DFT results

Hg2ZnTe3 (space group I-4m2), (100) surface, 4.5 Å film
functional: r2SCAN meta-GGA
ionisation energy: 5.2 eV

magnesium hafnium oxide MgHf2O5 (space group Cmcm), (010) slab, thickness t = 10.3 Å
functional: LAK
ionisation energy: 7.5 eV

HgInPSe (space group R3m), (11-20) surface, 12.6 Å film
functional: r2SCAN+SOC
ionisation energy: 5.5 eV

RhGaSe3, sheet
functional: vdW-DF2
ionisation energy: 5.6 eV

ordered CdS0.75Te0.25(11-20) (space group R3m), thickness t = 6.3 Å
functional: GGA-PBEsol
ionisation energy: 5.6 eV

nickel sulfide NiS2, two-dimensional structure
functional: TASK
ionisation energy: 5.2 eV

mercury zinc sulfide HgZn2S3 (space group Imm2), (100) slab, thickness t = 3.9 Å
functional: GGA-PBEsol
ionisation energy: 5.9 eV

rubidium cobalt bismuth chloride RbCoBiCl6 (space group P312), (11-20) slab, thickness t = 10.0 Å
functional: r2SCAN meta-GGA
ionisation energy: 6.0 eV

CdSnAsSb(11-20) (space group R3m), thickness t = 8.9 Å
functional: GGA-PBEsol
ionisation energy: 4.7 eV

scandium silver telluride ScAgTe2 (space group P-42_1m), (001) slab, thickness t = 9.1 Å
functional: HSE06 hybrid DFT
ionisation energy: 5.8 eV

Sr4BiTe2Br(100) (space group I4/mmm), thickness t = 9.9 Å
functional: AM05
ionisation energy: 3.1 eV

SrZrPdTe3 (space group P21/m), (010) surface, 4.1 Å film
functional: DFT-LDA
ionisation energy: 5.0 eV